DFT results

BEEF-vdW predicts that the In_Al defect in Sc9ZrAl2 [P4/mmm] (sublattice concentration 1/4) has a density of states within about 0.4 eV of the Fermi level of 1.352 states/eV per atom. HISS gives Ni4Zn [R-3m] (remark: doubtful: the cells may be in different spin or electronic states, so their differences needn't come from the stated change) a magnetic moment of 0.75 μB/atom. r2SCAN meta-GGA gives As substituting for Pd in A15 V3Pd [Pm-3n] (25% As) a lattice constant a of 4.762 Å, a mean distance from the doped site to its 12 nearest neighbours of 2.591 Å and a change in volume per atom of -1.197 %. DFT (PBEsol) predicts that the Cs_Rb defect in ordered Rb0.8K0.2F [I4/m] (sublattice concentration 1/12) has a theoretical widest gap near the Fermi level of 5.580 eV and a theoretical gap between filled and empty levels of 5.580 eV. HSE06 hybrid DFT predicts that the O_C defect in Si5C [Cmc2_1] (sublattice concentration 1/6) (remark: doubtful: the average over energy may be far from the value at the Fermi level itself, and can even change the other way) has a density of states within about 0.4 eV of the Fermi level of 0.033 states/eV per atom. r2SCAN+D4 gives In substituting for Si (site 1 of 2) in delta′-SrSiO3 [P21/c] (1 in 8) a net spin moment of the cell of 1 μB and a largest spin moment on one atom of 0.704 μB. HSE06 hybrid DFT gives the Y_Sc defect (next to 2 Cu and 10 Ga) in Sc3Cu2Ga9 [C2/m] (sublattice concentration 1/6) a density of states within about 0.4 eV of the Fermi level of 0.284 states/eV per atom. PET-OMAD-S (machine-learned potential) predicts that Zr6SiGe5 [C2] has a shear modulus (Hill average) of 72.70 GPa, a Young's modulus (Hill average) of 182.8 GPa, a highest zone-centre vibration of the computed cell of 337.6 cm⁻¹, an energy of mixing from ZrSi and ZrGe in the Cmcm structure of 3.512 meV/atom, a Poisson's ratio (Hill average) of 0.258 and a longitudinal speed of sound in a polycrystal of 5.577 km/s. DFT (PBEsol) gives Au2Sb [P6_3/mmc] a density of states within about 0.2 eV of the Fermi level of 0.343 states/eV per atom. v2-sregTM gives the Sb_Nb defect in Zr3Ti2NbN6 [P3m1] (sublattice concentration 1/4) a density of states within about 0.4 eV of the Fermi level of 0.381 states/eV per atom. PET-OMat-S (machine-learned potential) predicts that W7Ni6 [R-3m] has a shear modulus (Hill average) of 92.43 GPa, a Young's modulus (Hill average) of 247.5 GPa, an elastic constant C11 of 396.3 GPa, an elastic constant C12 of 216.4 GPa, an elastic constant C13 of 175.9 GPa and an elastic constant C33 of 379.5 GPa. HSE12 gives the (100) surface of Ga4AlP4As [I-4m2] (5.8 Å film) an ionization potential of 5.89 eV. HISS predicts that the Si_Mg defect in NiAs-type MgTe (with 6.25% silicon) has a theoretical widest gap near the Fermi level of 1.603 eV and a theoretical gap between filled and empty levels of 1.603 eV. Measurements on undoped MgTe (zincblende, F-43m) find a band gap of 3.4 eV (direct, low temperature). HSE06 hybrid DFT predicts that P substituting for O (next to 2 Cu) in Ca2CuO3 [Immm] (1 in 15) has a density of states within about 0.4 eV of the Fermi level of 0.047 states/eV per atom. r2SCAN meta-GGA predicts that a (110) slab of La3PdZn [C2/m] (slab thickness = 10.4 Å) has a mean distance to the nearest neighbour of 2.861 Å, a distance between the film's outermost nuclei of 9.096 Å and a shortest distance between two atoms of 2.469 Å. HSE06 hybrid DFT predicts that a (100) slab of CdSbSe2I [C2/m] (slab thickness = 13.5 Å) has an ionization potential of 5.72 eV.